Compound & Symmetry & Case & Functional & Strain normal to the plane (at 24% biaxial strain) [%] \\
\hline
cubic AlAs & F-43m & under equibiaxial tensile strain in the (100) plane, relaxed along the normal & DFT-r2SCAN & -31.5 \\